First-principles data

Al3In4P4As3 (P1), neutral missing In atom (V_In) (site 1 of 4), 28-atom host supercell, chemical potentials taken from the elemental phases / AM05 (remark: doubtful: it includes the strain energy of another functional's geometry) / E_form 3.73 eV
Ge2Si (C2), (001)-oriented surface, H-terminated 12.1 Å slab / LDA / calculated bandgap energy 1.38 eV
GaMgSrGe2 (I-4m2), neutral Mg-on-Ga antisite (Mg_Ga), 25-atom host supercell, chemical potentials taken from the elemental phases / HSE06 (remark: doubtful: it includes the strain energy of another functional's geometry) / E_form -0.21 eV
Co7Zr4Ge6 (Im-3m), Cd substituting for Zr (Cd_Zr), 1 out of 8 / HSE06 (remark: doubtful: the average over energy may be far from the value at the Fermi level itself, and can even change the other way) / near-Fermi-level density of states (DOS, window half-width ≈ 0.4 eV) 0.156 states/eV per atom
Cu6ScSi2 (P4/mmm), Hf substituting for Sc (Hf_Sc), 1 out of 4 / SOGGA (remark: doubtful: it includes the strain energy of another functional's geometry) / substitution energy E_sub 0.19 eV
GaNbZr (P4/nmm), neutral Ga-on-Zr antisite (Ga_Zr), supercell of 24 atoms / r2SCAN / near-Fermi-level density of states (DOS, window half-width ≈ 0.4 eV) 0.685 states/eV per atom
fergusonite TaYO4 (C2/c), C substituting for O (C_O) (3-fold site), doped with 6.25% carbon / BEEF-vdW / net magnetic moment of the simulation cell (spin only) 2 Bohr magnetons / maximum site-projected spin moment 0.694 Bohr magnetons
Zn3MgSr4 (Pmm2), Zr substituting for Sr (Zr_Sr) (next to 7 Zn), 1 out of 16 / HSE06 / near-Fermi-level density of states (DOS, window half-width ≈ 0.4 eV) 0.742 states/eV per atom
Al8Ni3CoRu4 (I4/mmm) / r²SCAN-L (remark: doubtful: it includes the strain energy of another functional's geometry) / ΔE_mix vs. P4/mmm RuCoAl2 and P4/mmm RuNiAl2 -9.226 meV per atom
Ga3PdSc4 (P4/mmm), neutral missing Sc atom (V_Sc) (14-fold site), supercell of 32 atoms / TM / near-Fermi-level density of states (DOS, window half-width ≈ 0.4 eV) 0.566 states/eV per atom
V3Pd6CuAg2 (Cmmm) / PBEsol / mean atomic volume 14.2 Å³/atom
Na2KSbCl6 (R3), Rb substituting for Na (Rb_Na) (site 1 of 2), 1 out of 8 / PBEsol / a-axis length 7.285 Å / cell length c 18.92 Å / average distance from the dopant site to its 6 nearest neighbors 3.143 Å / change in average atomic volume 3.047 %